monoclinic Sr$_{2}$ScSbO$_{6}$ was studied in Boltzmann equation in r²SCAN, where its wave-like tunneling fraction of the lattice thermal conductivity at 300 K from the Boltzmann transport equation with r2SCAN equals 14.99 %, its κ$_{ph}$ anisotropy ratio (max/min, 300 K, r2SCAN-BTE) equals 1.20, its smallest eigenvalue of the κ$_{L}$ tensor at 300 K (r2SCAN-BTE) equals 3.16 W m⁻¹ K⁻¹, its mean phonon Γ/ω at 300 K (r2SCAN BTE) equals 2.49 % and its lattice thermal conductivity (κ$_{xx}$ + κ$_{yy}$ + κ$_{zz}$)/3 at 300 K in r2SCAN equals 3.41 W m⁻¹ K⁻¹.
SrCaGe in Pnma was studied in Boltzmann equation in r²SCAN, where its wave-like tunneling fraction of the lattice thermal conductivity at 300 K from the Boltzmann transport equation with r2SCAN equals 7.62 %, its κ$_{ph}$ anisotropy ratio (max/min, 300 K, r2SCAN-BTE) equals 1.11, its smallest eigenvalue of the κ$_{L}$ tensor at 300 K (r2SCAN-BTE) equals 1.71 W m⁻¹ K⁻¹, its mean phonon Γ/ω at 300 K (r2SCAN BTE) equals 1.54 % and its lattice thermal conductivity (κ$_{xx}$ + κ$_{yy}$ + κ$_{zz}$)/3 at 300 K in r2SCAN equals 1.8 W m⁻¹ K⁻¹.
Within Boltzmann equation in r²SCAN, Bi$_{2}$TiO$_{5}$ in Cmc2$_{1}$ is found to have a wave-like tunneling fraction of the lattice thermal conductivity at 300 K from the Boltzmann transport equation with r2SCAN of 35.28 %, a κ$_{ph}$ anisotropy ratio (max/min, 300 K, r2SCAN-BTE) of 1.40, a smallest eigenvalue of the κ$_{L}$ tensor at 300 K (r2SCAN-BTE) of 1.12 W m⁻¹ K⁻¹, a mean phonon Γ/ω at 300 K (r2SCAN BTE) of 6.02 % and a lattice thermal conductivity (κ$_{xx}$ + κ$_{yy}$ + κ$_{zz}$)/3 at 300 K in r2SCAN of 1.34 W m⁻¹ K⁻¹.
Ba$_{2}$NdAlO$_{5}$ in P2$_{1}$ was studied in Boltzmann equation in r²SCAN, where its wave-like tunneling fraction of the lattice thermal conductivity at 300 K from the Boltzmann transport equation with r2SCAN equals 48.00 %, its κ$_{ph}$ anisotropy ratio (max/min, 300 K, r2SCAN-BTE) equals 1.15, its smallest eigenvalue of the κ$_{L}$ tensor at 300 K (r2SCAN-BTE) equals 0.89 W m⁻¹ K⁻¹, its mean phonon Γ/ω at 300 K (r2SCAN BTE) equals 6.80 % and its lattice thermal conductivity (κ$_{xx}$ + κ$_{yy}$ + κ$_{zz}$)/3 at 300 K in r2SCAN equals 0.96 W m⁻¹ K⁻¹.
Within Boltzmann equation in r²SCAN, BaGe$_{2}$O$_{5}$ in Cmce is found to have a wave-like tunneling fraction of the lattice thermal conductivity at 300 K from the Boltzmann transport equation with r2SCAN of 6.80 % and a mode-averaged phonon linewidth normalized by frequency at 300 K with the r2SCAN meta-GGA of 1.7 %.
Within Boltzmann equation in r²SCAN, β-Ge$_{3}$N$_{4}$ in P6$_{3}$/m is found to have a wave-like tunneling fraction of the lattice thermal conductivity at 300 K from the Boltzmann transport equation with r2SCAN of 0.30 %, a κ$_{ph}$ anisotropy ratio (max/min, 300 K, r2SCAN-BTE) of 2.72, a smallest eigenvalue of the κ$_{L}$ tensor at 300 K (r2SCAN-BTE) of 38.39 W m⁻¹ K⁻¹, a mean phonon Γ/ω at 300 K (r2SCAN BTE) of 0.22 %, an average lattice thermal conductivity at 300 K from the Boltzmann transport equation with r2SCAN of 60.35 W m⁻¹ K⁻¹ and an average lattice thermal conductivity at 300 K for a grain size of 20 nm (r2SCAN) of 13.5 W m⁻¹ K⁻¹.
rhombohedral Al$_{4}$C$_{3}$ was studied in Boltzmann equation in r²SCAN, where its wave-like tunneling fraction of the lattice thermal conductivity at 300 K from the Boltzmann transport equation with r2SCAN equals 1.19 %, its κ$_{ph}$ anisotropy ratio (max/min, 300 K, r2SCAN-BTE) equals 1.01, its smallest eigenvalue of the κ$_{L}$ tensor at 300 K (r2SCAN-BTE) equals 28.24 W m⁻¹ K⁻¹, its mean phonon Γ/ω at 300 K (r2SCAN BTE) equals 1.21 %, its average lattice thermal conductivity at 300 K from the Boltzmann transport equation with r2SCAN equals 28.42 W m⁻¹ K⁻¹ and its average lattice thermal conductivity at 300 K for a grain size of 20 nm (r2SCAN) equals 9.66 W m⁻¹ K⁻¹.
Within Boltzmann equation in r²SCAN, Y2SeO6 in P212121 is found to have a wave-like tunneling fraction of the lattice thermal conductivity at 300 K from the Boltzmann transport equation with r2SCAN of 7.48 %, a κ$_{ph}$ anisotropy ratio (max/min, 300 K, r2SCAN-BTE) of 1.04, a smallest principal value of the lattice thermal conductivity tensor at 300 K calculated with the r²SCAN functional of 4.96 W m⁻¹ K⁻¹, a mean phonon Γ/ω at 300 K (r2SCAN BTE) of 1.46 % and an average lattice thermal conductivity at 300 K from the Boltzmann transport equation with r2SCAN of 5.06 W m⁻¹ K⁻¹.
Gd$_{2}$ZrO$_{5}$ in Cmcm was studied in Boltzmann equation in r²SCAN, where its wave-like tunneling fraction of the lattice thermal conductivity at 300 K from the Boltzmann transport equation with r2SCAN equals 3.83 % and its mean phonon Γ/ω at 300 K (r2SCAN BTE) equals 2.04 %.
MgAl2O4 spinel in Fd-3m was studied in Boltzmann equation in r²SCAN, where its wave-like tunneling fraction of the lattice thermal conductivity at 300 K from the Boltzmann transport equation with r2SCAN equals 3.38 %, its κ$_{ph}$ anisotropy ratio (max/min, 300 K, r2SCAN-BTE) equals 1.00, its smallest eigenvalue of the κ$_{L}$ tensor at 300 K (r2SCAN-BTE) equals 35.83 W m⁻¹ K⁻¹, its mean phonon Γ/ω at 300 K (r2SCAN BTE) equals 0.77 % and its lattice thermal conductivity (κ$_{xx}$ + κ$_{yy}$ + κ$_{zz}$)/3 at 300 K in r2SCAN equals 35.8 W m⁻¹ K⁻¹. As measured, it has a thermal conductivity of 0.15 W/(cm K), or 15 W/(m K) (spinel, single crystal, 298 K).
Within Boltzmann equation in r²SCAN+rVV10, Zn$_{2}$SnSe$_{4}$ in I$\bar{4}$2m is found to have a wave-like tunneling fraction of the lattice thermal conductivity at 300 K from the Boltzmann transport equation with r2SCAN of 1.20 %, a κ$_{ph}$ anisotropy ratio (max/min, 300 K, r2SCAN-BTE) of 1.46, a smallest eigenvalue of the κ$_{L}$ tensor at 300 K (r2SCAN-BTE) of 4.90 W m⁻¹ K⁻¹, a mean phonon Γ/ω at 300 K (r2SCAN BTE) of 0.89 % and an average lattice thermal conductivity at 300 K (r2SCAN+rVV10) of 5.65 W m⁻¹ K⁻¹.
Within Boltzmann equation in r²SCAN, trigonal YOF is found to have a wave-like tunneling fraction of the lattice thermal conductivity at 300 K from the Boltzmann transport equation with r2SCAN of 5.00 %, a κ$_{ph}$ anisotropy ratio (max/min, 300 K, r2SCAN-BTE) of 1.45, a smallest eigenvalue of the κ$_{L}$ tensor at 300 K (r2SCAN-BTE) of 5.85 W m⁻¹ K⁻¹, a mean phonon Γ/ω at 300 K (r2SCAN BTE) of 2.60 % and a lattice thermal conductivity (κ$_{xx}$ + κ$_{yy}$ + κ$_{zz}$)/3 at 300 K in r2SCAN of 7.59 W m⁻¹ K⁻¹.